First-principles data

When NiGe (Pnma) (MnP-type structure, axes b < a < c, in shear on (010) along [100], other stresses relaxed) is calculated with r2SCAN meta-GGA, the G (small strain) is 118 GPa.
We ran DD-PBE0 on HSE06 geometries on Mn on Al's site in wurtzite AlN (P63mc) (charge -1, spin 5/2, about C3v symmetry, nucleus: Mn with 4 N at 2.06 to 2.08 Å, part of the defect and with the most spin) (remark: not checked against measurements) and found that its e²Qq/h (⁵⁵Mn) is 5.98 MHz.
We ran RPBE//r2SCAN+rVV10 on the reaction Zr* + 4 F* + 3 SiBr4(g) → Zr vacancy + ZrFBr3(g) + 3 SiFBr3(g) at a top Zr atom (originally bonded to 6 F; already out on the surface, 6.4 Å from its lattice site) on fluorinated monoclinic ZrO2(-111), with 18.0 F per nm² (in a rebuilt form of the surface, 1.33 nm² cell) (remark: r2SCAN+rVV10 missed its lab check on which materials etch; the surface has many rebuilt forms, and lower ones may exist; the surface is metastable, as it has a lower form) and found that its overall reaction energy per atom removed is 0.23 eV.
We ran PBEsol ΔSCF on r2SCAN+rVV10 geometries on a C atom (in a molecule with no bond to the surface; bonded to 3 H and C; one of 2 alike) of intact adsorbed Ru(EtCp)2 on hydroxyl-covered monoclinic HfO2(-111) with OH densities of 2.3 nm⁻² (terminal) and 2.3 nm⁻² (bridging) (adsorption density 0.76 nm⁻²) (remark: its lab check passed, but had no case like this) and found that its C 1s binding energy (referenced to the vacuum level of the adsorbate-free surface, calibrated to one measured line) is 289.77 eV.